Computed values

A substitutional aluminum impurity at the cadmium site (Al_Cd) in ordered Mg0.5Cd0.5Se0.25Te0.75 (space group C2) (1 of 8 replaced) was studied in r²SCAN, where its calculated widest band gap in the vicinity of the Fermi level equals 1.890 eV and its calculated E_gap (HOMO-LUMO) equals 0.000 eV. Within GGA-PBEsol, a substitutional chlorine impurity at the oxygen site (Cl_O) (next to 1 Ti) in tetragonal PbTiO3 (space group P4mm) (16.7% Cl-doped) is found to have a lattice parameter a of 3.950 angstrom, a unit cell dimension c of 4.504 angstrom, a mean dopant–nearest-neighbour distance of 2.406 angstrom and a volume change per atom of 11.66 %. A substitutional lead impurity at the tin site (Pb_Sn) (next to 4 Au and 2 Cu) in AuCuSnBi (space group Pmm2) (25% Pb-doped) was studied in GGA-PBEsol, where its D(E) averaged from about 0.4 eV below to about 0.4 eV above EF equals 0.407 states/eV per atom. Within GGA-PBE, a neutral carbon interstitial defect (C_i) in FePtNi (space group Cm) (36-site supercell) is found to have a displacement d_max of the most displaced host atom of 0.153 angstrom. Within PBE+D3(BJ), the (010) surface of orthorhombic MgSiN2 (space group Pna21) (13.0 Å film) is found to have an ionization potential (IP) of 5.61 eV. A sheet of 1T-TaSe2 (space group P-3m1) (2 layers) was studied in optB88-vdW, where its cleaving energy equals 0.45 J m-2. Al2PCl (space group Pmn21) was studied in SevenNet-0+D3(BJ) (machine-learned potential), where its average volume per atom equals 23.6 Å³ per atom. Within optB88-vdW, TeS3 (space group Im-3m) is found to have a K0 of 74 GPa. a WMo6(11-20) slab (space group R-3) (11.7 Å thin film) was studied in GGA-PBEsol, where its D(E) averaged from about 0.2 eV below to about 0.2 eV above EF equals 0.725 states/eV per atom. An atomically thin sheet of ε-MoO3 (thickness of 2 layers) was studied in rev-vdW-DF2, where its average nearest-neighbor distance ⟨dNN⟩ equals 1.769 angstrom, its height difference Δz between the highest and lowest atoms equals 13.49 angstrom and its average interlayer spacing equals 7.183 angstrom. When Rb2TiCl6 (Fm-3m) is measured, a = 9.94 Å (K2PtCl6 type (J1_1)). vacancy-ordered double perovskite Rb2TiCl6 (space group Fm-3m) was studied in GGA-PBE, where its lattice parameter a equals 10.23 angstrom. An atomically thin sheet of PTeAsSe2 (space group Cm) (1 monolayer) was studied in LDA (remark: doubtful), where its electron affinity equals 4.38 eV.